Calculated properties

| Formula | System | Method | Remark | Result |
|---|---|---|---|---|
| an N vacancy near the interface of Al2O3 on Al0.25Ga0.75N(0001) | 4.0 Å into the Al0.25Ga0.75N from interface 1, the Ga face, (0001), of Al0.25Ga0.75N against Al2O3 | DFT (r2SCAN) | one site in one model; one charge is only metastable; the same calculation in HSE06 missed its lab check | transition level above valence band of Al0.25Ga0.75N (0/-1) 3.00 eV |
| Ga-site vacancy close to the interface of Si₃N₄ on the polar Al₀.₂₅Ga₀.₇₅N faces | 0.7 Å into the Al₀.₂₅Ga₀.₇₅N from interface 1, the metal face, (0001), of Al₀.₂₅Ga₀.₇₅N against Si₃N₄, site bonded to 4 N | DFT (r2SCAN) | one site in one model; the same calculation in HSE06 missed its lab check | transition level above valence band of Al0.25Ga0.75N (-1/-2) 1.77 eV; transition level above valence band of Al0.25Ga0.75N (-2/-3) 2.32 eV |
| interstitial O near the interface of SiO₂ with Al₀.₂₅Ga₀.₇₅N of either polarity | 2.4 Å into the Al0.25Ga0.75N from interface 2, the N face, (000-1), of Al0.25Ga0.75N against SiO2, bonded to 2 Al + 2 Ga at charge +2, bonded to 2 Al + 1 Ga at charge -2 | hybrid DFT (HSE06) | one site in one model; includes a wider rearrangement of the stack; not converged with the cell's size; an unsure charge correction; this method missed its lab check | transition level above valence band of Al0.25Ga0.75N (0/-2) 2.46 eV; transition level below conduction band of Al0.25Ga0.75N (0/-2) 1.26 eV; transition level above valence band of amorphous SiO2 (0/-2) 3.36 eV; transition level below conduction band of amorphous SiO2 (0/-2) 4.11 eV |